Computed values

## (111) surface of iridium with 25% of its fcc hollows occupied by oxygen in a 2×2 superstructure, surface Ir atom (bonded to H and 9 Ir; 1.2 Å below the adsorbate-free surface's top heavy atom) beside intact adsorbed SiMe3(NHSiMe3), adsorbed at a surface density of 0.98 × 10¹⁴ per cm²
r²SCAN on r²SCAN+rVV10 geometries results
Bader charge on Ir in the ground state: 0.00 e
net Bader charge of the core-ionized iridium atom, core-hole charge included: -0.16 e